We ran DFT-PBEsol on SrMg2Ag4 [I4/mmm, #139] and found that its elastic constant C44 is 17.59 GPa, its Poisson's ratio (Hill average) is 0.325, its longitudinal speed of sound in a polycrystal is 3.761 km/s, its transverse speed of sound in a polycrystal is 1.916 km/s and its elastic Debye temperature is 233.1 K.
We ran DFT-r2SCAN on scheelite-type ZrSiO4 and found that its elastic constant C44 is 100.4 GPa, its Poisson's ratio (Hill average) is 0.297, its longitudinal speed of sound in a polycrystal is 8.848 km/s, its transverse speed of sound in a polycrystal is 4.758 km/s and its elastic Debye temperature is 737.4 K. As measured, ZrSiO4 (zircon, I41/amd) has a Poisson's ratio of 0.25 (298 K) and a Debye temperature of 725 K (from elastic constants). As measured, ZrSiO4 (zircon, metamict) has a longitudinal speed of sound of 8.308 km/s (single crystal, 298 K, metamict (radiation-damaged), Hill average from single-crystal elastic constants, ultrasonic pulse) and a transverse speed of sound of 4.479 km/s (single crystal, 298 K, metamict (radiation-damaged), Hill average from single-crystal elastic constants, ultrasonic pulse).
We ran MACE-MPA-0 (machine-learned potential) on ordered Hf0.75Zr0.25Fe [P4/mmm, #123] and found that its elastic constant C44 is 65.24 GPa, its Poisson's ratio (Hill average) is 0.274, its longitudinal speed of sound in a polycrystal is 4.655 km/s, its transverse speed of sound in a polycrystal is 2.596 km/s and its elastic Debye temperature is 344.8 K.
When TaNiSi [R-3m, #166] is calculated with MACE-MPA-0 (machine-learned potential), the elastic constant C44 is 36.25 GPa, the Poisson's ratio (Hill average) is 0.426, the longitudinal speed of sound in a polycrystal is 4.633 km/s, the transverse speed of sound in a polycrystal is 1.660 km/s and the elastic Debye temperature is 226.0 K.
We ran PET-OMat-S (machine-learned potential) on Hf2FePtSb2 [I-42d] and found that its elastic constant C44 is 68.54 GPa, its Poisson's ratio (Hill average) is 0.284, its longitudinal speed of sound in a polycrystal is 4.444 km/s, its transverse speed of sound in a polycrystal is 2.442 km/s and its elastic Debye temperature is 297.9 K.
We ran SevenNet-l3i5 (machine-learned potential) on Co8Cu [I4/mmm, #139] and found that its elastic constant C44 is 120.0 GPa, its Poisson's ratio (Hill average) is 0.318, its longitudinal speed of sound in a polycrystal is 5.266 km/s, its transverse speed of sound in a polycrystal is 2.721 km/s and its elastic Debye temperature is 408.1 K.
When Au7Ag6 [R-3m, #166] is calculated with EAM (force field), the elastic constant C44 is 12.73 GPa, the Poisson's ratio (Hill average) is 0.413, the longitudinal speed of sound in a polycrystal is 3.261 km/s, the transverse speed of sound in a polycrystal is 1.258 km/s and the elastic Debye temperature is 162.6 K.
We ran DFT-PBEsol on GaBiTe2 [R-3m] and found that its elastic constant C44 is 47.87 GPa, its Poisson's ratio (Hill average) is 0.199, its longitudinal speed of sound in a polycrystal is 3.236 km/s, its transverse speed of sound in a polycrystal is 1.985 km/s and its elastic Debye temperature is 210.6 K.
We ran MACE-MPA-0 (machine-learned potential) on SrRuGe3 [I4mm, #107] and found that its elastic constant C44 is 31.62 GPa, its Poisson's ratio (Hill average) is 0.328, its longitudinal speed of sound in a polycrystal is 4.272 km/s, its transverse speed of sound in a polycrystal is 2.159 km/s and its elastic Debye temperature is 261.3 K.
We ran PET-OMAD-S (machine-learned potential) on YRh3P [I4mm, #107] and found that its elastic constant C44 is 56.67 GPa, its Poisson's ratio (Hill average) is 0.347, its longitudinal speed of sound in a polycrystal is 5.351 km/s, its transverse speed of sound in a polycrystal is 2.591 km/s and its elastic Debye temperature is 344.4 K.
When Mg2MnBr6 [P-31m, #162] is calculated with r2SCAN+rVV10, the elastic constant C44 is 5.92 GPa, the largest spin moment on one atom is 4.601 μB and the Poisson's ratio (Hill average) is 0.263.
We ran MACE-MPA-0 (machine-learned potential) on Sc2NiIn [P4/mmm, #123] and found that its elastic constant C44 is 49.42 GPa, its Poisson's ratio (Hill average) is 0.286, its longitudinal speed of sound in a polycrystal is 4.830 km/s, its transverse speed of sound in a polycrystal is 2.643 km/s and its elastic Debye temperature is 327.7 K.
When Ti2W2AlC3 [P-6m2, #187] is calculated with PET-MAD-S 1.6 (machine-learned potential), the elastic constant C44 is 133.9 GPa and the Poisson's ratio (Hill average) is 0.255.
We ran PET-MAD-S 1.6 (machine-learned potential) on Sc4AsTe3 [I4/mmm] and found that its elastic constant C44 is 20.77 GPa, its Poisson's ratio (Hill average) is 0.282, its longitudinal speed of sound in a polycrystal is 4.472 km/s, its transverse speed of sound in a polycrystal is 2.464 km/s and its elastic Debye temperature is 281.9 K.
When ordered TiTa0.5Nb0.5C2 [P4mm, #99] is calculated with MACE-MPA-0 (machine-learned potential), the elastic constant C44 is 178.4 GPa, the Poisson's ratio (Hill average) is 0.225, the longitudinal speed of sound in a polycrystal is 8.499 km/s, the transverse speed of sound in a polycrystal is 5.061 km/s and the elastic Debye temperature is 755.5 K.
When Cr5Ge3C [P63/mcm] is calculated with MACE-MPA-0 (machine-learned potential), the elastic constant C44 is 96.11 GPa and the Poisson's ratio (Hill average) is 0.260.